Simulation summary

When a (1 0 1)-oriented Al2MoTi surface [I4/mmm] is calculated with r2SCAN, the surface energy σ is 2.12 J/m2. When C2TaZr [P63/mmc] is calculated with r2SCAN, the E_form is -0.81 eV atom⁻¹. We ran HSE06 on BiScS3 [Pnma] and found that its computed energy gap is 2.36 eV. When Br3F5Pt2 [P2/c] is calculated with HSE06, the computed energy gap is 2.35 eV.